compound; case; method; remark; log10 of the lowest-barrier hop's rate per second (charge +1, from H on metal to a hydroxyl, at 100 °C); log10 of the lowest-barrier hop's rate per second (charge +1, from H on metal to a hydroxyl, at 250 °C); log10 of the lowest-barrier hop's rate per second (charge +1, from H on metal to a hydroxyl, at 400 °C)
V_O–H complex with a single H in low-density a-InGaZnO4 (density 5.24 g/cm³); averaged over sites; r2SCAN + transition-state theory; "a learned potential made the glass; not checked against measurements"; -2.8; 1.8; 4.4